RhSb2 in Pnnm by r2SCAN -> real part of the dielectric function at 633 nm 16, imaginary relative permittivity (2nk) at 633 nm 14